| Formula | Space group | Method | Result | expt. |
|---|---|---|---|---|
| Y4Ni2In5 | P2/m | DFT (r2SCAN) | elastic constant C<sub>46</sub> 2.9 GPa | - |
| ZnSrOSe | Pnma | DFT (r2SCAN) | K/G 2.12; longitudinal speed of sound 4.54 km s⁻¹; v<sub>t</sub> 2.44 km s⁻¹; v<sub>m</sub> 2.72 km s⁻¹; Θ<sub>D</sub> 294 K; minimum lattice thermal conductivity 0.69 W/m·K | - |
| Ag<sub>2</sub>CuY<sub>8</sub> | C2/m | DFT (r2SCAN) | elastic constant C<sub>44</sub> 30.9 GPa; elastic constant C<sub>55</sub> 12.5 GPa; elastic constant C<sub>66</sub> 28.8 GPa; elastic constant C<sub>15</sub> -0.7 GPa; elastic constant C<sub>25</sub> 0.3 GPa; elastic constant C<sub>35</sub> -4.0 GPa | - |
| Ca5As3 | P63/mcm | r2SCAN+rVV10 | volumetric mass density 3.39 g/cc | density 3.42 g/cm³ (Mn5Si3 type, X-ray density, X-ray diffraction) |
| ScSnTaO6 | P42nm | DFT (r2SCAN) | volume 11.9 Å³/atom | - |
| TiGaAl2 | I4/mmm | DFT (r2SCAN) | Ti 3d partial density of states at the Fermi level per eV per Ti atom 0.95; Ga 4s partial density of states at the Fermi level per eV per Ga atom 0.026; Ga 4p partial density of states at the Fermi level per eV per Ga atom 0.11; Al 3p partial density of states at the Fermi level per eV per Al atom 0.15 | - |
| RhCoKSe<sub>3</sub> | P2<sub>1</sub>/m | DFT (r2SCAN) | conduction-band effective mass 3.50 m_0 | - |
| AlBC | P-6m2 | DFT (r2SCAN) | mean atoms-in-molecules (AIM) charge on Al 0.87 e; mean atoms-in-molecules (AIM) charge on B 1.93 e; mean atoms-in-molecules (AIM) charge on C -2.80 e | - |